Computed values

[rev-vdW-DF2] HI* + O* → OH* + I* on Ru(0001) (11.8 O/nm² precoverage), 1.02 nm² cell (remark: not checked against measurements): ΔE_rxn (species adsorbed separately) = -1.17 eV
[optB88-vdW//rev-vdW-DF2] the reaction BHF* → BF* + H* on Mo(110) (remark: not checked against measurements): ΔE_rxn (species adsorbed separately) = -0.25 eV
[rev-vdW-DF2//r²SCAN+rVV10] a-SiO2 with a surface OH coverage of 4.1 per nm², reaction O-[C8H11O2Si]* + MoCl5 → O-MoCl4* + [C8H11O2Si]Cl at a full inhibitor layer of trimethoxy(phenyl)silane (bound by SiPh(OMe)3 + H* → SiC8H11O2* + CH4O; 2.1 per nm²), 1.45 nm² cell (remark: not checked against measurements; one patch of a glass that a learned potential made; the slab has a lower form): energy of the adsorbed products relative to the separated reactants = -0.26 eV, energy of the separated products relative to the separated reactants = 0.40 eV